[SevenNet-l3i5 (machine-learned potential)] Ta3VO10 (Pm, #6), biaxially strained by +1.6% in the (001) plane: elastic strain energy = 5.008 meV/atom, ⟨σ_∥⟩ (tension positive) = 3.485 GPa
[SevenNet-0 (machine-learned potential)] Mg4CdZnO6 (P-3m1, #164), uniaxially strained by +2% along [11-20], zero transverse strain: elastic strain energy = 3.217 meV/atom, uniaxial stress σ (positive in tension) = 4.912 GPa
[PBEsol] ordered Zr0.5Ti0.5S2 (I-4m2, #119), biaxially strained by +1% in the (110) plane: elastic strain energy = 0.777 meV/atom, ⟨σ_∥⟩ (tension positive) = 0.712 GPa
[SevenNet-0 (machine-learned potential)] Mg3CdZn4O8 (Pm, #6), biaxially strained by -1.2% in the (001) plane: elastic strain energy = 1.887 meV/atom, ⟨σ_∥⟩ (tension positive) = -1.956 GPa
[PET-OMat-S (machine-learned potential)] Ta2O5 (Pmm2, #25), uniaxial strain ∥ [001]: -0.5%: elastic strain energy = 0.305 meV/atom, uniaxial stress σ (positive in tension) = -1.487 GPa
[PET-MAD-S 1.6 (machine-learned potential)] Co2PdNiGe4 (Pm, #6), biaxially strained by +0.75% in the (001) plane: elastic strain energy = 3.120 meV/atom, ⟨σ_∥⟩ (tension positive) = 1.470 GPa
[PET-MAD-S 1.6 (machine-learned potential)] Hf3N2O3 (Cmcm), -1.5% uniaxial strain along [100]: elastic strain energy = 2.287 meV/atom, uniaxial stress σ (positive in tension) = -3.383 GPa
[GFN1-xTB (tight binding)] Ti2CN (P4/mmm, #123), biaxially strained by +3% in the (001) plane: elastic strain energy = 22.99 meV/atom, ⟨σ_∥⟩ (tension positive) = 11.89 GPa
[GFN1-xTB (tight binding)] InGaAl3P5 (Imm2, #44), biaxially strained by +2.4% in the (010) plane: elastic strain energy = 10.76 meV/atom, ⟨σ_∥⟩ (tension positive) = 3.118 GPa
[PET-MAD-S 1.6+D3(BJ) (machine-learned potential)] SnSSe (P3m1), +2.4% uniaxial strain along [1-100], other dimensions held: elastic strain energy = 5.067 meV/atom, uniaxial stress σ (positive in tension) = 2.647 GPa
[SevenNet-l3i5 (machine-learned potential)] wurtzite HgTe (P63mc), -1.2% biaxial strain in the (11-20) plane: elastic strain energy = 1.609 meV/atom, ⟨σ_∥⟩ (tension positive) = -0.565 GPa
[PBE] BaMg2P2 (P-3m1), +2.4% biaxial strain in the (10-10) plane: elastic strain energy = 9.543 meV/atom, ⟨σ_∥⟩ (tension positive) = 2.434 GPa